Computed values

Formula; System; Theory; ECN of Si; Mean bond length of silicon atoms [Å]; ECN of Hf; Mean bond length of hafnium atoms [Å]; ECN of Zr; Mean bond length of zirconium atoms [Å]
polar Pca2₁ phase of Hf0.75Zr0.25O2 with 6.25 cat.% Si; stress-free, one quasi-random Hf23Zr7Si2O64 cell; r²SCAN+rVV10; 5.3; 1.796; 6.3; 2.113; 6.6; 2.137